Calculated properties

* Mn6N (P-31m), +0.8% equibiaxial strain in (0001): r2SCAN meta-GGA lattice constant a 4.452 Å, lattice constant c 4.035 Å, density 8.240 g/cm³, mean distance to the nearest neighbour 1.860 Å, shortest distance from N to its first shell of neighbours 1.860 Å, longest distance from N to its first shell of neighbours 1.860 Å
* BSeF (P3m1): r2SCAN+D3(BJ) volume 15.7 Å³ per atom
* beryllium telluride (R-3m): rev-vdW-DF2 lowest optical phonon at the zone centre (negative if imaginary) 37.61 cm⁻¹, mean lattice thermal conductivity at 300 K 17.11 W/(m K), lattice thermal conductivity across the c axis at 300 K 24.65 W/(m K), lattice thermal conductivity along the c axis at 300 K 2.019 W/(m K), mean lattice thermal conductivity at 300 K with a single isotope of each element 18.42 W/(m K)
* Y2SiS (R-3m): HSE06 hybrid DFT (remark: without LO-TO splitting) highest zone-center phonon 333 cm⁻¹
* Mg2ZnCdSe4 (Cm): PET-OMAD-S+D3(BJ) (machine-learned potential) volume 24.8 Å³ per atom
* SnGe5Se5Te (P3m1), at 1.5 GPa: BEEF-vdW volume 25.5 Å³ per atom
* CsKScInCl6 (R3): HSE06 hybrid DFT calculated band gap 3.85 eV
* ScZrN (P-6m2), +1.5% equibiaxial strain in (11-20): r2SCAN meta-GGA lattice constant a 3.220 Å, lattice constant c 11.01 Å, density 5.099 g/cm³, mean distance to the nearest neighbour 2.365 Å, shortest distance from N to its first shell of neighbours 2.174 Å, longest distance from N to its first shell of neighbours 2.356 Å
* BaPdO3 (P63mc): QSGW calculated smallest direct gap 4.198 eV
* GaAlNSb (Cc): PET-OMat-S (machine-learned potential) (remark: without LO-TO splitting) highest zone-center phonon 609 cm⁻¹
* Nb3IrNi2 (P4/mmm), using the Nb3IrPt2 cell parameters: HSE06 hybrid DFT calculated band gap 0.00 eV
* ordered AuGaPSb0.5As0.5 (P2): DFT (PBEsol) density of states within about 0.2 eV of the Fermi level 0.321 states/eV per atom, shear modulus (Hill average) 22.06 GPa, Young's modulus (Hill average) 59.97 GPa, Poisson's ratio (Hill average) 0.359, longitudinal speed of sound in a polycrystal 3.704 km/s, transverse speed of sound in a polycrystal 1.737 km/s
* Mg3Y4Al (P4/mmm): r2SCAN meta-GGA phonon-limited resistivity at 300 K 64.3 μΩ cm
* Zn6Te5S (Cm), +2% equibiaxial strain in (001): r2SCAN+D3(BJ) (remark: without LO-TO splitting) highest zone-center phonon 264 cm⁻¹
* ordered In0.4Ga0.6P0.6As0.4 (R3m): rev-vdW-DF2 volume 24.3 Å³ per atom
* Cd2HgTe3 (P-4m2): r2SCAN meta-GGA lowest optical phonon at the zone centre (negative if imaginary) 20.03 cm⁻¹, mean lattice thermal conductivity at 300 K 1.233 W/(m K), lattice thermal conductivity across the c axis at 300 K 1.361 W/(m K), lattice thermal conductivity along the c axis at 300 K 0.978 W/(m K), mean lattice thermal conductivity at 300 K with a single isotope of each element 1.238 W/(m K)